compound & space group & case & theory & result \\
\hline
AlY2Zn & Fm-3m & - & rSCAN & electronic density of states near the Fermi level (within about 0.2 eV) 0.560 states/eV per atom; mean carrier speed at the Fermi energy 4.099 10⁵ m/s \\
AlMg6Zn & Amm2 & - & r2SCAN+rVV10 & electronic density of states near the Fermi level (within about 0.2 eV) 0.343 states/eV per atom \\
CrMo3 & Immm & biaxially strained by +2% in the (001) plane, cell otherwise fixed & rMS-RPBEl & electronic density of states near the Fermi level (within about 0.2 eV) 0.654 states/eV per atom; mean carrier speed at the Fermi energy 6.047 10⁵ m/s \\
NiSi2P3 & Imm2 & - & AM05 & electronic density of states near the Fermi level (within about 0.2 eV) 0.242 states/eV per atom \\
V3Cr & P4/mmm & - & DFT (LDA) & electronic density of states near the Fermi level (within about 0.2 eV) 1.355 states/eV per atom; mean carrier speed at the Fermi energy 3.862 10⁵ m/s \\
Cd3LiPt4 & I4/mmm & - & hybrid DFT (HSE06) & electronic density of states near the Fermi level (within about 0.2 eV) 0.245 states/eV per atom \\
Ta2V2W & R-3m & at the lattice parameters of V2WMo2 & DFT (r2SCAN) & electronic density of states near the Fermi level (within about 0.2 eV) 1.152 states/eV per atom; direction-averaged Drude plasma frequency 7.269 eV; basal-plane Drude plasma energy ħω_p 7.252 eV; intraband plasma frequency ω_p (E ∥ c) 7.301 eV; ⟨ρλ⟩ (orientational average) 5.002 10⁻¹⁶ Ω m²; in-plane ρλ product 4.898 10⁻¹⁶ Ω m² \\
CoHf4 & I4/m & at 6 GPa & hybrid DFT (HSE06) & electronic density of states near the Fermi level (within about 0.2 eV) 0.678 states/eV per atom \\